Relaxed structures from a DFT study of these cases:
- an O vacancy with added NH near the interface of amorphous SiO2 on β-Ga2O3(-201)
- an O vacancy near the interface of amorphous SiO2 on β-Ga2O3(-201)

They can include metastable forms and reference structures, such as a clean host or a free molecule. Learned potentials proposed many of the starting structures, and made any amorphous part.

A periodic cell (Ga60HNO155Si33), relaxed in r2SCAN:
250
Lattice="10.5862 0 0 0.3246 10.5813 0 0 0 27.0751" pbc="T T T"
Ga 4.102 6.851 0.32
Ga 7.999 0.605 0.377
Ga 10.271 2.9 0.644
Ga 1.768 4.773 0.695
O 9.789 1.117 0.838
O 3.52 5.175 0.85
O 5.831 7.188 0.905
O 8.055 9.405 0.895
O 1.433 3.038 1.124
O 8.975 6.549 1.052
O 2.07 0.34 1.227
Ga 6.382 8.852 1.331
O 10.768 8.896 1.264
O 6.945 1.652 1.411
O 3.036 8.015 1.387
O 4.121 2.388 1.476
O 6.301 4.486 1.457
O 5.138 10.123 1.52
O 9.075 3.873 1.571
O 0.839 5.992 1.685
Ga 4.566 4.097 2.218
Ga 0.161 0.087 2.281
Ga 5.321 1.222 2.342
Ga 7.448 3.248 2.305
Ga 6.592 6.114 2.327
Ga 9.042 8.468 2.27
Ga 2.482 2.103 2.41
Ga 1.481 7.557 2.437
Ga 3.533 9.617 2.423
Ga 9.699 5.472 2.538
O 7.213 8.005 2.978
O 0.797 1.532 3.316
O 1.715 9.323 3.331
O 9.532 10.062 3.261
O 2.989 3.686 3.402
O 7.961 5.321 3.447
O 5.088 5.686 3.386
O 10.051 7.296 3.415
O 3.497 0.751 3.459
O 5.789 2.881 3.456
O 6.372 0.102 3.633
O 8.538 2.285 3.649
O 0.141 4.388 3.727
O 4.551 8.544 3.674
O 2.33 6.543 3.788
Ga 8.039 0.612 4.168
Ga 10.234 2.691 4.195
Ga 1.853 4.826 4.234
Ga 4.055 6.879 4.267
Ga 6.208 9.047 4.266
Ga 1.548 9.428 5.226
Ga 3.42 0.94 5.304
Ga 5.596 3.09 5.263
Ga 7.773 5.237 5.29
Ga 9.938 7.332 5.284
O 3.223 9.844 5.848
O 5.101 1.415 5.873
O 7.285 3.563 5.861
O 9.464 5.659 5.885
O 1.032 7.778 5.854
O 0.052 0.045 5.996
O 7.89 0.726 6.044
O 6.58 6.431 6.012
O 8.722 8.523 5.982
O 2.258 2.151 6.057
O 10.093 2.82 6.063
O 4.437 4.27 6.063
O 1.683 4.925 6.094
O 3.853 7.041 6.106
O 6.018 9.175 6.086
Ga 9.389 10.049 7.027
Ga 6.1 0.372 7.123
Ga 0.702 1.566 7.061
Ga 8.301 2.467 7.065
Ga 2.9 3.675 7.099
Ga 10.51 4.553 7.093
Ga 5.053 5.8 7.096
Ga 2.087 6.675 7.082
Ga 7.199 7.936 7.102
Ga 4.238 8.807 7.123
O 9.503 1.224 8.068
O 1.111 3.315 8.126
O 3.283 5.421 8.11
O 0.54 6.087 8.12
O 5.451 7.554 8.097
O 2.685 8.209 8.11
O 7.619 9.691 8.079
O 4.861 10.362 8.118
O 6.781 1.887 8.172
O 8.958 3.953 8.162
O 10.408 8.963 8.242
O 1.701 0.497 8.304
O 6.098 4.724 8.304
O 8.251 6.824 8.279
O 3.92 2.617 8.354
Ga 9.941 7.287 8.818
Ga 1.511 9.403 8.848
Ga 7.774 5.155 8.886
Ga 3.377 0.953 8.958
Ga 5.592 3.071 8.968
Ga 9.348 1.353 9.905
Ga 7.423 9.846 9.948
Ga 0.975 3.421 9.989
Ga 3.154 5.539 9.964
Ga 5.285 7.673 9.966
O 7.01 8.11 10.392
O 9.15 10.268 10.407
O 4.844 5.966 10.476
O 0.41 1.787 10.564
O 2.635 3.893 10.582
O 2.05 6.795 10.732
O 9.827 7.322 10.674
O 4.203 8.934 10.68
O 1.316 9.445 10.685
O 5.983 0.39 10.837
O 3.133 1.155 10.768
O 5.564 3.244 10.815
O 10.393 4.608 10.85
O 7.674 5.205 10.763
O 8.326 2.318 11.23
Ga 0.519 6.21 11.644
Ga 7.978 7.055 11.608
Ga 10.222 9.194 11.603
Ga 2.702 8.39 11.726
Ga 5.758 4.925 11.845
Ga 1.484 0.708 11.889
Ga 8.849 4.153 11.861
Ga 6.422 1.87 12.004
Ga 3.519 2.811 11.964
Ga 4.669 10.463 11.955
O 8.664 8.651 12.469
O 10.379 0.19 12.645
O 6.361 6.529 12.597
O 2.938 10.018 12.681
O 4.717 1.597 12.779
O 4.127 4.442 12.839
O 0.716 7.87 12.809
Ga 9.111 1.432 12.902
O 1.899 2.326 12.898
O 8.942 5.93 12.932
O 1.383 5.175 12.981
O 3.644 7.306 12.991
O 5.706 9.395 13.199
O 9.64 3.151 13.31
N 6.678 3.603 13.272
O 7.493 0.738 13.356
H 5.691 3.353 13.442
Ga 3.048 5.724 13.59
Ga 7.492 9.508 13.552
Ga 0.818 3.557 13.709
Ga 5.376 7.655 13.71
Si 8.422 6.561 14.419
Si 0.578 7.869 14.442
O 7.396 7.838 14.535
O 0.886 9.361 14.944
Si 6.998 3.866 14.968
O 1.688 6.826 15.025
O 9.801 7.206 15.021
O 7.84 5.25 15.206
O 0.744 4.182 15.43
O 4.814 7.243 15.389
O 7.71 2.551 15.619
O 9.251 0.346 15.654
O 5.537 3.986 15.719
O 3.142 5.142 15.733
Si 1.506 5.48 15.961
Si 0.491 10.407 16.105
O 1.136 1.121 16.304
Si 8.117 1.229 16.443
O 3.227 2.756 16.465
Si 4.148 4.078 16.514
Si 4.839 8.021 16.761
O 6.842 0.336 16.91
O 3.893 9.366 16.852
O 6.364 8.463 17.16
Si 2.093 1.978 17.319
O 0.904 5.954 17.356
O 0.533 9.511 17.44
O 8.911 1.649 17.78
O 4.227 7.12 17.982
Si 6.735 9.776 18.017
O 4.372 4.541 18.057
O 8.113 4.112 18.181
O 2.971 1.024 18.259
O 1.256 2.936 18.332
Si 3.793 10.087 18.315
Si 10.722 6.267 18.75
O 9.101 6.424 18.69
Si 4.829 5.904 18.843
O 6.437 6.073 18.786
O 5.349 10.118 18.846
Si 8.44 2.701 18.892
Si 0.994 9.181 18.954
O 7.984 9.514 19.027
Si 7.875 5.44 19.087
O 2.585 9.39 19.171
O 0.717 7.64 19.319
O 7.048 2.207 19.572
Si 0.596 3.439 19.737
O 0.501 5.05 19.728
O 10.552 10.092 19.834
O 9.695 2.818 19.901
Si 9.002 9.798 20.266
O 4.29 5.964 20.365
O 7.875 4.965 20.634
O 8.11 0.464 21.103
Si 6.935 1.557 21.063
O 1.406 3.071 21.061
O 5.49 0.872 21.293
O 9.095 8.562 21.312
O 3.308 10.299 21.728
Si 7.285 4.357 22.02
Si 4.382 5.615 21.96
O 7.311 2.738 22.097
Si 4.132 0.828 22.172
O 3.549 2.315 22.174
O 5.722 4.736 22.17
Si 2.338 3.351 22.346
O 3.022 4.814 22.355
O 0.88 8.802 22.542
Si 9.818 8.67 22.766
Si 2.16 9.79 22.824
O 4.51 6.897 22.943
O 8.258 4.938 23.162
O 1.184 0.597 23.303
O 9.274 10.025 23.491
O 9.312 7.363 23.581
O 4.544 0.528 23.705
O 1.47 3.107 23.72
O 3.063 9.2 24.025
Si 8.265 6.232 24.133
O 6.728 6.651 24.27
Si 0.921 1.734 24.397
Si 5.219 7.196 24.402
O 9.928 1.617 24.746
O 5.529 8.778 24.668
Si 4.4 9.905 24.655
Si 8.996 0.258 24.889
O 8.723 5.796 25.603
O 4.274 6.689 25.594
O 7.677 0.736 25.658
O 1.671 1.438 25.818
O 9.924 9.705 25.901
O 4.078 10.481 26.134
O 0.234 7.235 26.3
O 1.801 9.385 26.328
Si 2.255 0.177 26.672
O 10.72 4.638 26.707
Si 0.37 8.786 26.689
Si 9.793 6.043 26.764

A periodic cell (Ga60HNO155Si33), relaxed in r2SCAN:
250
Lattice="10.5862 0 0 0.3246 10.5813 0 0 0 27.0751" pbc="T T T"
Ga 4.099 6.846 0.309
Ga 7.994 0.598 0.382
Ga 10.263 2.894 0.653
Ga 1.76 4.769 0.697
O 9.785 1.109 0.844
O 3.514 5.171 0.842
O 5.825 7.181 0.908
O 8.049 9.399 0.903
O 1.429 3.03 1.121
O 8.968 6.542 1.059
O 2.073 0.333 1.227
Ga 6.376 8.845 1.341
O 10.764 8.891 1.272
O 6.94 1.643 1.421
O 3.035 8.007 1.39
O 4.117 2.381 1.484
O 6.294 4.477 1.465
O 5.135 10.117 1.533
O 9.068 3.864 1.582
O 0.834 5.983 1.697
Ga 4.557 4.092 2.222
Ga 0.152 0.08 2.288
Ga 7.441 3.239 2.317
Ga 6.583 6.107 2.334
Ga 9.035 8.461 2.279
Ga 5.317 1.216 2.355
Ga 2.475 2.096 2.412
Ga 1.48 7.55 2.44
Ga 3.527 9.611 2.43
Ga 9.691 5.465 2.547
O 7.203 7.998 2.987
O 0.79 1.527 3.318
O 1.71 9.317 3.339
O 9.525 10.055 3.272
O 2.979 3.682 3.402
O 5.078 5.68 3.391
O 10.04 7.288 3.424
O 3.488 0.746 3.471
O 5.781 2.872 3.467
O 7.951 5.31 3.456
O 6.366 0.095 3.652
O 8.53 2.275 3.661
O 10.718 4.379 3.737
O 4.543 8.539 3.686
O 2.322 6.538 3.797
Ga 8.034 0.603 4.186
Ga 10.226 2.682 4.206
Ga 1.844 4.82 4.238
Ga 4.049 6.872 4.276
Ga 6.2 9.039 4.28
Ga 1.542 9.421 5.237
Ga 3.408 0.933 5.315
Ga 5.587 3.077 5.276
Ga 7.765 5.222 5.301
Ga 9.927 7.328 5.294
O 5.09 1.403 5.89
O 7.275 3.55 5.876
O 9.456 5.653 5.891
O 1.024 7.769 5.86
O 3.216 9.836 5.865
O 0.047 0.038 6.01
O 6.574 6.416 6.025
O 8.712 8.519 5.997
O 7.881 0.718 6.064
O 2.245 2.143 6.074
O 10.081 2.81 6.072
O 4.427 4.257 6.075
O 1.673 4.916 6.1
O 3.848 7.03 6.115
O 6.01 9.161 6.103
Ga 9.383 10.042 7.046
Ga 6.093 0.36 7.139
Ga 0.688 1.562 7.081
Ga 8.289 2.46 7.091
Ga 2.88 3.673 7.111
Ga 10.496 4.545 7.1
Ga 5.049 5.782 7.106
Ga 2.078 6.665 7.086
Ga 7.193 7.922 7.119
Ga 4.235 8.792 7.137
O 9.501 1.213 8.086
O 1.079 3.311 8.146
O 3.275 5.417 8.117
O 0.532 6.075 8.131
O 5.446 7.528 8.11
O 2.682 8.192 8.118
O 7.605 9.688 8.105
O 4.858 10.349 8.144
O 6.762 1.875 8.197
O 8.945 3.95 8.167
O 10.411 8.947 8.242
O 1.698 0.486 8.324
O 6.088 4.704 8.33
O 8.243 6.816 8.291
O 3.897 2.615 8.358
Ga 9.934 7.276 8.83
Ga 7.77 5.145 8.915
Ga 1.51 9.385 8.854
Ga 3.368 0.953 8.958
Ga 5.566 3.058 8.984
Ga 9.384 1.31 9.932
Ga 0.878 3.447 10.017
Ga 3.128 5.544 9.97
Ga 5.293 7.602 9.978
Ga 7.417 9.854 9.981
O 6.987 8.12 10.416
O 9.165 10.22 10.393
O 4.825 5.915 10.515
O 0.465 1.749 10.562
O 2.57 3.9 10.556
O 9.821 7.312 10.682
O 4.19 8.868 10.672
O 1.329 9.423 10.69
O 3.242 1.15 10.798
O 5.431 3.154 10.849
O 7.643 5.224 10.766
O 2.007 6.762 10.766
O 6.001 0.396 10.944
O 10.3 4.561 10.95
O 8.362 2.241 11.228
Ga 7.972 7.038 11.601
Ga 10.226 9.159 11.604
Ga 0.459 6.158 11.692
Ga 2.67 8.347 11.742
Ga 1.507 0.701 11.906
Ga 3.53 2.865 11.856
Ga 5.782 4.874 11.921
Ga 4.69 10.351 11.865
Ga 6.509 1.948 12.061
Ga 8.686 4.121 12.063
O 8.649 8.651 12.463
O 10.406 0.15 12.641
O 6.355 6.531 12.62
O 2.972 10.002 12.664
O 4.145 4.398 12.849
O 0.707 7.86 12.827
Ga 9.146 1.389 12.933
O 4.723 1.575 12.881
O 1.992 2.303 12.901
O 8.979 5.978 12.949
O 1.403 5.148 13.004
O 3.64 7.292 13.011
N 6.968 3.661 13.054
O 5.687 9.409 13.225
O 7.502 0.734 13.396
O 9.734 3.06 13.361
Ga 3.071 5.692 13.585
Ga 7.488 9.505 13.551
Ga 0.876 3.515 13.723
Ga 5.375 7.653 13.726
H 4.6 1.563 13.838
Si 8.412 6.588 14.426
Si 0.565 7.88 14.462
O 7.385 7.865 14.55
Si 6.995 3.862 14.776
O 0.896 9.374 14.947
O 1.667 6.84 15.045
O 9.781 7.238 15.053
O 7.787 5.262 15.153
O 0.78 4.16 15.446
O 4.821 7.248 15.407
O 7.663 2.56 15.525
O 5.5 3.944 15.485
O 9.271 0.388 15.616
O 3.156 5.159 15.67
Si 1.515 5.481 15.952
Si 0.5 10.44 16.09
O 1.162 1.147 16.277
Si 8.112 1.271 16.376
O 3.257 2.773 16.412
Si 4.195 4.092 16.404
Si 4.851 8.04 16.768
O 3.911 9.39 16.842
O 6.856 0.354 16.868
O 6.377 8.486 17.158
Si 2.118 2.014 17.287
O 0.938 5.937 17.364
O 0.531 9.564 17.437
O 8.902 1.713 17.708
O 4.493 4.568 17.931
O 4.238 7.144 17.993
Si 6.756 9.808 17.996
O 3.005 1.065 18.224
O 8.089 4.146 18.173
O 1.291 2.97 18.311
Si 3.814 10.126 18.298
Si 10.756 6.278 18.749
O 9.135 6.436 18.694
Si 4.866 5.908 18.807
O 6.467 6.134 18.805
O 5.371 10.16 18.825
Si 8.437 2.727 18.856
Si 1.01 9.212 18.941
O 8.007 9.55 19.006
Si 7.894 5.469 19.091
O 2.6 9.439 19.152
O 0.753 7.663 19.291
O 7.064 2.2 19.553
Si 0.612 3.454 19.716
O 0.53 5.066 19.738
O 9.706 2.835 19.848
O 10.569 10.105 19.838
O 4.295 5.894 20.321
Si 9.016 9.81 20.258
O 7.896 4.981 20.634
Si 6.948 1.559 21.05
O 1.4 3.058 21.047
O 8.123 0.469 21.102
O 5.504 0.874 21.294
O 9.101 8.567 21.299
O 3.321 10.286 21.724
Si 4.387 5.593 21.93
Si 7.299 4.36 22.012
O 7.33 2.742 22.078
Si 4.141 0.822 22.166
O 3.549 2.305 22.152
O 5.733 4.728 22.157
Si 2.337 3.339 22.329
O 3.025 4.8 22.335
O 0.883 8.796 22.532
Si 9.82 8.669 22.758
Si 2.163 9.784 22.815
O 4.509 6.88 22.912
O 8.267 4.93 23.164
O 1.186 0.593 23.287
O 9.28 10.021 23.492
O 9.311 7.361 23.569
O 4.536 0.533 23.706
O 1.476 3.097 23.709
O 3.058 9.196 24.022
Si 8.265 6.231 24.126
O 6.725 6.641 24.248
Si 0.932 1.723 24.39
Si 5.215 7.188 24.374
O 5.529 8.771 24.628
Si 4.4 9.897 24.646
O 9.941 1.605 24.752
Si 9.002 0.25 24.892
O 8.715 5.808 25.603
O 4.276 6.692 25.579
O 7.683 0.734 25.661
O 1.692 1.422 25.805
O 9.921 9.693 25.906
O 4.087 10.452 26.136
O 0.234 7.227 26.312
O 1.799 9.375 26.332
Si 2.263 0.163 26.672
O 10.706 4.633 26.714
Si 0.368 8.779 26.696
Si 9.784 6.04 26.768

A periodic cell (Ga60HNO155Si33, charge +1, net moment 1 μB), relaxed in r2SCAN:
250
Lattice="10.5862 0 0 0.3246 10.5813 0 0 0 27.0751" pbc="T T T"
Ga 4.1 6.837 0.324
Ga 8.002 0.599 0.367
Ga 10.277 2.895 0.622
Ga 1.771 4.767 0.683
O 9.788 1.115 0.837
O 3.52 5.168 0.872
O 5.83 7.177 0.902
O 8.06 9.4 0.887
O 8.982 6.545 1.042
O 1.427 3.043 1.145
O 2.062 0.345 1.229
Ga 6.386 8.845 1.298
O 10.769 8.893 1.256
O 6.953 1.644 1.41
O 3.036 8.009 1.382
O 4.121 2.385 1.474
O 6.306 4.482 1.454
O 5.141 10.115 1.504
O 9.085 3.863 1.566
O 0.845 5.982 1.683
Ga 4.571 4.09 2.214
Ga 0.163 0.087 2.269
Ga 5.324 1.215 2.322
Ga 7.455 3.242 2.29
Ga 6.597 6.111 2.321
Ga 9.046 8.46 2.256
Ga 2.483 2.099 2.41
Ga 1.478 7.554 2.421
Ga 3.532 9.614 2.401
Ga 9.707 5.462 2.519
O 7.216 8.001 2.967
O 0.801 1.52 3.328
O 1.717 9.316 3.322
O 9.536 10.056 3.256
O 5.796 2.877 3.447
O 3.001 3.672 3.421
O 7.972 5.32 3.44
O 5.098 5.679 3.393
O 10.059 7.29 3.405
O 3.502 0.742 3.45
O 6.367 0.108 3.632
O 8.535 2.29 3.658
O 0.136 4.391 3.738
O 4.543 8.547 3.669
O 2.323 6.544 3.789
Ga 8.041 0.608 4.146
Ga 10.238 2.688 4.184
Ga 1.855 4.822 4.217
Ga 4.053 6.878 4.243
Ga 6.208 9.044 4.236
Ga 5.609 3.082 5.245
Ga 1.56 9.417 5.205
Ga 3.432 0.933 5.287
Ga 7.79 5.22 5.274
Ga 9.956 7.311 5.265
O 3.225 9.844 5.848
O 5.106 1.416 5.877
O 7.291 3.559 5.873
O 9.47 5.652 5.902
O 1.037 7.776 5.862
O 0.073 0.029 6.003
O 7.905 0.711 6.035
O 6.601 6.415 6.009
O 8.748 8.503 5.976
O 2.275 2.137 6.067
O 10.107 2.81 6.065
O 4.459 4.254 6.076
O 1.691 4.916 6.089
O 3.863 7.034 6.094
O 6.034 9.165 6.065
Ga 8.323 2.452 7.045
Ga 9.414 10.027 7.001
Ga 6.117 0.355 7.093
Ga 0.72 1.55 7.052
Ga 2.909 3.667 7.083
Ga 10.526 4.543 7.089
Ga 5.068 5.799 7.07
Ga 2.096 6.669 7.063
Ga 7.222 7.918 7.067
Ga 4.249 8.801 7.093
O 7.642 9.664 8.048
O 9.518 1.209 8.061
O 1.128 3.308 8.134
O 3.29 5.414 8.096
O 0.56 6.073 8.131
O 5.467 7.557 8.078
O 2.703 8.197 8.11
O 4.876 10.35 8.102
O 6.802 1.869 8.166
O 8.975 3.933 8.179
O 1.707 0.498 8.33
O 6.109 4.745 8.312
O 8.261 6.828 8.298
O 10.413 8.962 8.269
O 3.921 2.619 8.371
Ga 9.961 7.273 8.821
Ga 1.529 9.391 8.844
Ga 3.398 0.938 8.948
Ga 5.609 3.077 8.898
Ga 7.796 5.151 8.874
Ga 9.361 1.347 9.883
Ga 3.128 5.549 9.929
Ga 5.274 7.694 9.925
Ga 7.457 9.775 9.89
Ga 1.003 3.416 9.987
O 4.817 5.991 10.446
O 6.998 8.079 10.421
O 9.132 10.285 10.432
O 0.393 1.807 10.596
O 2.661 3.901 10.607
O 5.939 0.307 10.701
O 2.048 6.806 10.723
O 9.832 7.312 10.691
O 4.183 8.926 10.672
O 1.32 9.455 10.692
O 3.144 1.152 10.774
O 5.643 3.252 10.778
O 7.683 5.191 10.777
O 10.431 4.615 10.867
O 8.3 2.326 11.228
Ga 7.994 7.04 11.625
Ga 10.227 9.187 11.597
Ga 6.436 1.749 11.743
Ga 5.723 4.954 11.732
Ga 0.553 6.213 11.668
Ga 2.7 8.374 11.739
Ga 1.484 0.695 11.886
Ga 8.893 4.168 11.851
Ga 4.653 10.432 11.927
Ga 3.533 2.797 11.974
O 8.67 8.654 12.477
O 10.378 0.186 12.649
O 6.374 6.45 12.628
O 4.814 1.601 12.707
O 2.945 10.01 12.689
O 0.728 7.872 12.816
Ga 9.117 1.43 12.891
O 1.927 2.313 12.914
O 4.228 4.41 12.866
O 1.459 5.158 12.983
O 8.942 5.923 12.974
O 3.67 7.273 12.979
O 5.71 9.379 13.153
O 7.458 0.782 13.271
O 9.649 3.149 13.294
N 6.634 3.64 13.501
Ga 7.485 9.534 13.526
H 5.851 2.961 13.571
Ga 3.109 5.7 13.643
Ga 0.837 3.555 13.711
Ga 5.397 7.64 13.712
Si 8.424 6.594 14.446
Si 0.58 7.9 14.452
O 7.373 7.855 14.513
O 0.883 9.397 14.935
O 1.672 6.846 15.036
O 9.789 7.265 15.03
Si 6.981 3.953 15.211
O 7.844 5.321 15.307
O 0.708 4.204 15.414
O 4.8 7.24 15.383
O 9.227 0.375 15.638
O 7.687 2.575 15.679
O 3.114 5.15 15.733
O 5.529 4.07 15.921
Si 1.465 5.5 15.961
Si 0.47 10.43 16.105
O 1.109 1.145 16.306
Si 8.108 1.226 16.482
O 3.192 2.777 16.489
Si 4.076 4.113 16.61
Si 4.82 8.028 16.757
O 3.875 9.373 16.837
O 6.828 0.337 16.92
O 6.35 8.465 17.145
Si 2.062 1.983 17.343
O 0.859 5.956 17.354
O 0.493 9.529 17.431
O 8.917 1.643 17.805
O 4.202 7.139 17.981
Si 6.713 9.768 18.024
O 8.101 4.104 18.172
O 4.219 4.576 18.152
O 2.953 1.022 18.258
O 1.226 2.941 18.349
Si 3.766 10.081 18.309
O 9.055 6.424 18.681
O 6.384 6.032 18.76
Si 10.676 6.274 18.752
O 5.322 10.103 18.84
Si 8.433 2.704 18.913
Si 4.773 5.939 18.885
Si 0.955 9.193 18.95
O 7.961 9.506 19.029
Si 7.835 5.432 19.081
O 2.55 9.388 19.152
O 0.67 7.653 19.305
O 7.032 2.21 19.565
O 0.469 5.063 19.731
Si 0.58 3.454 19.76
O 10.519 10.108 19.829
O 9.678 2.83 19.927
Si 8.973 9.8 20.274
O 4.268 6.047 20.408
O 7.836 4.961 20.624
O 8.063 0.461 21.104
Si 6.897 1.565 21.059
O 1.409 3.091 21.07
O 5.439 0.904 21.253
O 9.083 8.561 21.31
O 3.274 10.323 21.725
Si 7.252 4.364 22.022
Si 4.359 5.648 21.993
O 7.273 2.745 22.092
Si 4.11 0.838 22.173
O 3.526 2.325 22.239
O 5.693 4.755 22.173
Si 2.321 3.37 22.372
O 3.003 4.835 22.372
O 0.867 8.815 22.544
Si 9.807 8.672 22.767
Si 2.144 9.804 22.834
O 4.5 6.921 22.977
O 8.234 4.947 23.152
O 1.172 0.606 23.332
O 9.252 10.026 23.484
O 9.307 7.362 23.58
O 4.584 0.488 23.676
O 1.428 3.13 23.73
O 3.061 9.21 24.022
Si 8.256 6.235 24.131
O 6.725 6.669 24.285
Si 0.882 1.755 24.405
Si 5.212 7.196 24.438
O 9.886 1.63 24.736
Si 4.393 9.915 24.662
O 5.5 8.77 24.762
Si 8.974 0.257 24.879
O 8.727 5.786 25.593
O 4.263 6.642 25.606
O 7.654 0.721 25.656
O 1.608 1.471 25.844
O 9.924 9.712 25.891
O 4.052 10.552 26.112
O 0.238 7.237 26.292
O 1.8 9.398 26.326
Si 2.231 0.206 26.666
O 10.727 4.635 26.698
Si 9.798 6.042 26.749
Si 0.37 8.79 26.676
